DFT results

r2SCAN gives diffusion of the Ru vacancy along the Σ7 (321)[-111] symmetric tilt grain boundary in CsCl-type RuAl (remark: not checked against measurements) a segregation energy from the same defect in bulk RuAl (negative if bound) of -1.00 eV.